Computed values

Task: estimate the r²SCAN result for a Mo$_2$B/SiGe(110) Schottky junction.
Answer: interface energy 1.34 J/m2

Task: estimate the r²SCAN result for a Ho/BeTe(110) Schottky junction.
Answer: interface energy -2.17 J/m2

Q: What does r²SCAN give for a VSi$_2$/Si(001) Schottky junction, with segregated Mo?
A: The interface energy is 1.42 J/m2.

Q: What does r²SCAN give for a CoSi/4H-SiC(0001) Schottky junction?
A: The interface energy is 2.09 J/m2.

Task: estimate the r²SCAN result for Pd3B on AlN(0001).
Answer: interface energy 1.84 J/m2

Task: estimate the r²SCAN result for a Sc$_3$CoC$_4$/c-BN(001) Schottky junction.
Answer: interface energy 2.05 J/m2

Task: estimate the r²SCAN result for a Ni$_2$Ga$_3$/ZnO(000$\bar{1}$) Schottky junction.
Answer: interface energy 1.38 J/m2

Q: What does r²SCAN give for a VNi$_2$/β-Ga$_2$O$_3$(010) Schottky junction?
A: The interface energy is 1.57 J/m2.